{"formula": "Ca2Pd6P", "sg": "C2/m, No. 12", "xc": "r²SCAN", "unscreened Drude plasma frequency ħω_p [eV]": 4.01, "smallest principal value of unscreened ħω_p [eV]": 3.19, "plasmonic quality factor −ε1/ε2 at 633 nm": 0.13, "solar absorptivity of the opaque material [%]": 43, "daylight transmittance of a 10 nm film [%]": 32, "spectral extent of optical hyperbolicity [eV]": 0.00}
{"formula": "ordered GeI1.5Br0.5", "sg": "C2/m, No. 12", "xc": "r2SCAN+rVV10", "4s-projected electron count per Ge site in the occupied bands": 2.0, "germanium 4s band centre (filled states only, valence band top at zero) [eV]": -6.54, "4p-projected electron count per Ge site in the occupied bands": 1.8, "5p-projected electron count per I site in the occupied bands": 5.1, "iodine 5p band centre (filled states only, valence band top at zero) [eV]": -2.13, "4p-projected electron count per Br site in the occupied bands": 5.3}
{"formula": "K2CdO2", "sg": "Pbcn", "xc": "r²SCAN", "average electron effective mass [m0]": 0.43}
{"formula": "Rb3EuV2O8", "sg": "P-3m1, No. 164", "xc": "r²SCAN", "Eu magnetic moment [Bohr magnetons]": 5.94}